Computed values

crystal; theory; effective density of valence states at 300 K [per cm³]; distance to the next valence band of its spin [eV]; distance to the valence top of the other spin [eV]
huntite-type GdAB; r2SCAN; 2.2e+21; 0.07; 0.01